Calculated properties

Q: What does r2SCAN+rVV10 with HSE06 band edges give for a film of boron arsenide (100) on lutetium titanate (100), fit 2?
A: The valence band step from the substrate to the film is 3.17 eV and the conduction band step from the substrate to the film is 0.654 eV.

Q: What does r2SCAN+rVV10 with HSE06 band edges give for I4/mcm CsN3(112) on C2/m Ga2O3(100)?
A: The valence band step from the substrate to the film is 0.638 eV and the conduction band step from the substrate to the film is 1.87 eV.

Q: What does r2SCAN+rVV10 with HSE06 band edges give for a film of AlWO4(20-1) on gallium arsenide (110)?
A: The valence band step from the substrate to the film is -1.45 eV and the conduction band step from the substrate to the film is -0.428 eV.

Q: What does r2SCAN+rVV10 with HSE06 band edges give for a film of Cs2PtC2(10-10) on ferroelectric orthorhombic zirconia(210)?
A: The valence band step from the substrate to the film is 2.83 eV and the conduction band step from the substrate to the film is -1.16 eV.

Q: What does r2SCAN+rVV10 with HSE06 band edges give for a film of germanium nitride (10-10) on barium stannate (110)?
A: The valence band step from the substrate to the film is 2.36 eV and the conduction band step from the substrate to the film is 3.60 eV.

Q: What does r2SCAN+rVV10 with HSE06 band edges give for a film of gadolinium orthogallate (100) on germanium selenide (001), fit 2 (remark: 4f levels left out)?
A: The valence band step from the substrate to the film is -3.51 eV and the conduction band step from the substrate to the film is 0.978 eV.

Q: What does r2SCAN+rVV10 with HSE06 band edges give for a film of hafnium germanate (001) on strontium polonide (100)?
A: The valence band step from the substrate to the film is -4.50 eV and the conduction band step from the substrate to the film is 0.250 eV.

Task: estimate the r2SCAN+rVV10 with HSE06 band edges result for a film of cubic zinc sulfide (100) on cadmium oxide (100).
Answer: valence band step from the substrate to the film 0.618 eV and conduction band step from the substrate to the film 3.14 eV